Computed values

| crystal | symmetry | theory | site-resolved magnetic moment (Cr) [μ_B] |
|---|---|---|---|
| NaCaCrCl₆ | P3̄1c | r2SCAN+U+rVV10 | 2.75 |